Calculated properties

formula & symmetry & theory & formation energy [eV/atom] \\
\hline
Ag$_{5}$Mg$_{6}$Ge & P2/m, No. 10 & r2SCAN meta-GGA & -0.2 \\